formula & symmetry & system & method & remark & result \\
\hline
AgAl$_7$Ca$_2$ & P4mm, No. 99 & - & PBEsol & - & formation energy -0.3 eV per atom \\
Ti4Cr & I4/m & - & SevenNet-l3i5 (machine-learned potential) & - & volume 16 Å³ per atom \\
CuPdSc$_2$ & Fm$\bar{3}$m, No. 225 & - & SCAN & - & volume 17 Å³ per atom \\
C$_2$INO & P$\bar{1}$, No. 2 & under 8 GPa pressure & r2SCAN0 & - & computed smallest direct gap 2.566 eV \\
CoLa$_2$NiO$_6$ & R$\bar{3}$, No. 148 & - & PBEsol & - & density of states within about 0.2 eV of the Fermi level 0.638 states/eV per atom; spin polarisation near the Fermi level -56.08 %; largest spin moment on one atom 0.923 μB \\
AuBO$_2$ & C2/m, No. 12 & in the unit cell of AgBO$_2$ & N12 & - & computed smallest direct gap 1.330 eV \\
Rh$_2$Sn$_2$Sr & I4/mmm, No. 139 & - & PET-OMAD-S (machine-learned potential) & - & shear modulus (Hill average) 34.51 GPa; Young's modulus (Hill average) 90.95 GPa; elastic constant C11 122.2 GPa; elastic constant C12 61.97 GPa; elastic constant C13 64.47 GPa; elastic constant C33 121.8 GPa \\
N$_2$ScZr$_2$ & Immm, No. 71 & - & r2SCAN & - & electron-phonon coupling constant λ 0.721; electrons' mean free path at 300 K 3.615 nm \\
Au$_2$CS$_3$ & P2$_1$/m, No. 11 & - & r2SCAN+D3(BJ) & without LO-TO splitting & highest zone-center phonon frequency 956 cm⁻¹ \\
CdPb$_3$Se$_2$Te$_2$ & R3m, No. 160 & - & r2SCAN & - & hole mass (harmonic mean over directions) 0.296 m_e \\
stannite-type silver zinc tin sulfide & - & (001) plane strained biaxially by +1.5%, remaining dimensions unchanged & optB86b-vdW & - & energy relative to the unstrained cell 3.570 meV/atom; mean in-plane stress, positive in tension 1.725 GPa \\
Co$_2$RhSiY$_2$ & C2/m, No. 12 & - & r2SCAN & - & density of states within about 0.2 eV of the Fermi level 0.755 states/eV per atom; shear modulus (Hill average) 52.92 GPa; Young's modulus (Hill average) 141.4 GPa; Poisson's ratio (Hill average) 0.336; longitudinal speed of sound in a polycrystal 5.349 km/s; transverse speed of sound in a polycrystal 2.661 km/s \\